| Formula | Symmetry | System | Method | Remark | Result |
|---|---|---|---|---|---|
| C2H4-covered Ir(211) | - | 1.09 nm² surface supercell | rev-vdW-DF2 | - | work function at a coverage of 3.7 per nm² 4.49 eV; Δq_Bader per adsorbate (mean, negative for electron gain) at 3.7 nm⁻² -0.12 e; work function at a coverage of 5.5 per nm² 4.47 eV; Δq_Bader per adsorbate (mean, negative for electron gain) at 5.5 nm⁻² -0.19 e; work function at a coverage of 6.4 per nm² 4.39 eV; Δq_Bader per adsorbate (mean, negative for electron gain) at 6.4 nm⁻² -0.20 e |
| anatase (TiO2) | - | chlorine substituting for oxygen | DD-RSH-CAM | this method missed its lab check | (+1/0) CTL above the VBM 4.36 eV; (+1/0) CTL below the CBM 0.30 eV |
| dissociation of adsorbed CH3NC into adsorbed CH2NC and H on W(110) | - | - | harmonic transition-state theory on r2SCAN+rVV10//rev-vdW-DF2 | the same calculation in rev-vdW-DF2 missed its lab check on barriers | log10(kf/s⁻¹) at 200 °C 3.5; log10(kf/s⁻¹) at 300 °C 5.0; log10(kf/s⁻¹) at 400 °C 6.1; log₁₀(k_−1/s⁻¹), reverse step, per site with θ = 1 for each reacting adsorbate, T = 300 °C 4.2 |
| amorphous phase of InGaZnO4 (270 K/ps quench) | - | O atom (bonded to 2 Ga and 1 Zn; 2.93 Å from the defect) at an O vacancy (charge +2; the missing O was bonded to 1 In, 1 Ga and 2 Zn; nearest metals Ga at 2.2 Å, In at 2.4 Å, Zn at 2.7 Å, Zn at 2.9 Å and Ga at 3.3 Å) | HSE06 on r2SCAN geometries | such values missed their lab check; a learned potential made the glass | nuclear quadrupole coupling constant C_Q of ¹⁷O 5.65 MHz |
| acid hydrolysis of the Si–O bond in the SiO2 cluster model Si(OSiH3)(OH)2-OSiH3 by aqueous H3O⁺ | - | extra explicit waters: 3, etchant: 1 M, mechanism: associative | DLPNO-CCSD(T)/CBS//B3LYP-D4 plus ωB97M-V/SMD solvation | this method missed its lab check; probably too high, as the hydronium must stay beside the bond | relative Gibbs energy of the pre-reactive complex (25 °C, separated reactants as zero) 35.2 kJ mol⁻¹; free energy of the Si–O bond-forming transition state TS1 relative to the isolated reactants at 25 °C 87.6 kJ mol⁻¹; Gibbs energy change from the separated reactants to the first intermediate (adduct) at 25 °C 87.1 kJ mol⁻¹; ΔG of TS2 vs. separated reactants (H transfer, 25 °C) 93.7 kJ mol⁻¹; Gibbs free energy change from the separated reactants to the second intermediate, an adduct, at 25 °C 82.5 kJ mol⁻¹; Gibbs free energy of TS3 (Si-O bond cleavage and H transfer) relative to the separated reactants at 25 °C 93.4 kJ mol⁻¹ |
| alpha-GaN | - | cadmium substituting for gallium | HSE06 | may be too deep; not checked against measurements | full width at half maximum of the emission band at room temperature for electron capture at charge 0 0.39 eV |
| atomic N adsorbed on 4H-SiC(0001), with one OH on each top Si atom | - | coverage 1.02 per nm² | rev-vdW-DF2//r2SCAN+rVV10 | not checked against measurements; an idealized termination; at best metastable, as a reacted form is lower in r2SCAN+rVV10 | E_ads (negative for stable adsorption) -0.08 eV; E_ads (vs. ½ N2) 5.08 eV |
| short-circuited W(110)/Hf0.5Zr0.5O2(001)/W(110) capacitor with a polar Pca2_1 film | - | 8 cation planes thick, ordered alloy, bcc W strained to fit the film, abrupt single-domain model, polarization counted from cubic fluorite, with 1/2 O added for each outermost cation at its top interface, polarized toward the top interface, planes counted from the interface that the polarization points away from | r2SCAN+rVV10 | not checked against measurements | LDOS at EF (cation plane 1) 0.098 per eV per cation; LDOS at EF (cation plane 2) 0.0064 per eV per cation; LDOS at EF (cation plane 3) 0.00032 per eV per cation; LDOS at EF (cation plane 4) 2.7e-05 per eV per cation; LDOS at EF (cation plane 5) 2.9e-05 per eV per cation; LDOS at EF (cation plane 6) 0.00035 per eV per cation |
| SiH4 on Si-terminated CoSi2(111) with a preadsorbed CH2CHCH2 density of 6.3 × 10¹⁴ cm⁻² | - | 1.12 nm² surface supercell | rev-vdW-DF2 | this method missed its lab check on clean surfaces; the surface itself rearranges; the search may have missed a lower arrangement of the layer | adsorption energy (negative values indicate binding) -0.27 eV; coverage-induced change in adsorption energy from the clean surface (positive if weaker) -0.06 eV |
| monoclinic (P21/c) Hf0.5Zr0.5O2 with Y on 12.5% of the cation sites and Ta on 12.5% of the cation sites | - | stress-free, one quasi-random Hf12Zr12Y4Ta4O64 cell | HSE06 | not checked against measurements | tr(ε∞)/3 4.39 |
| P-doped 2H-WSe2 (P63/mmc) with 1.56% of Se sites substituted (5.0×10²⁰ cm⁻³) | - | bulk layered compound, periodic impurities in the neutral charge state, lattice vectors from r2SCAN+rVV10 before doping, SOC off | r2SCAN on r2SCAN+rVV10 geometries | not checked against measurements | energy of the conduction valley at 0.25 of the way from K to H relative to the band edge (undoped host) 0.255 eV; change on doping in the energy of the conduction valley at 0.25 of the way from K to H relative to the band edge -0.017 eV; depth of the valence valley at K below the valence band edge (undoped host) 0.225 eV; change on doping in the depth of the valence valley at K below the valence band edge 0.025 eV |
| pair of neutral As and Mo atoms in vacuum | - | lowest electronic state found, relative to the separated-atom limit | scalar-relativistic PBE0 | not checked against measurements | interatomic potential at 0.3 Å 8739.8 eV; interatomic potential at 0.35 Å 5862.6 eV; interatomic potential at 0.4 Å 4062.6 eV; interatomic potential at 0.45 Å 2933.7 eV; interatomic potential at 0.5 Å 2149.7 eV; interatomic potential at 0.6 Å 1132.4 eV |
| amorphous HfO2 between (0001)-oriented ruthenium electrodes | - | - | LAK | one small model of the interface | Bader charge transfer to the electrode per interface area, in electrons gained -0.34 per nm² |
| a-HfO2 with an OH site density of 6.7 sites/nm² | - | reaction [C2H3O2]* + HfCp2Me2 → Me* + [C2H3O2]Hf(C5H5)2Me* (HfCp2Me2 = bis(cyclopentadienyl)dimethylhafnium) at a full inhibitor layer of acetic acid (bound by AcOH + OH* → C2H3O2* + H2O; 6.7 per nm²), less one molecule per cell,, 1.19 nm² surface unit cell | HSE06-D3(BJ)//r2SCAN+rVV10 | not checked against measurements; an unconfirmed saddle; one patch of a glass that a learned potential made | ETS − E(separated reactants) 0.82 eV; energy barrier with respect to the adsorbed state 1.59 eV |
| Si | P63/mmc | prismatic stacking fault on (11-20), with a shift of 1/2[1-101] | r²SCAN | - | expansion normal to the fault plane 0.184 Å |
| a free-standing (112) film of 8 cation layers cut from tetragonal (P42/nmc) ZrO2 | - | indexed on a 3.6 × 3.6 × 5.2 Å cell, with 2 H2O taken up on each face per 37 Å² cell | one-shot HSE06 on r2SCAN+rVV10 orbitals and geometries | not checked against measurements; it may have no barrier to the lower form; sensitive to the arrangement of H; only metastable; the k-mesh can miss a band edge | ionization energy averaged over both surfaces 7.72 eV; average electron affinity (EA) of the top and bottom surfaces 1.75 eV; calculated band-gap energy (counting any surface states) 5.97 eV |